{"compound": "clean Si(001)-(2×1) surface", "system": "band of the umbrella of GeH3 bonded to Ge (one mode per cell) at the reacting site after the step GeH4(g) → GeH3* + H* (at neighbouring atoms of two dimers in one row (bare Ge and bare Ge)), cell area 2.4 nm²", "method": "PBEsol", "remark": "the product may have lower forms", "ν̃_harm [cm-1]": 726}
{"compound": "bare α-quartz SiO2(0001), closed by siloxane bridges", "system": "band of the Hf-Cl stretch of Cl bonded to Hf (one mode per cell) at the reacting site after the step HfCl4 → HfCl3* + Cl*, cell area 1.4 nm²", "method": "r2SCAN+rVV10", "remark": "such values missed their lab check in r2SCAN+rVV10; the product may have lower forms", "ν̃_harm [cm-1]": 388}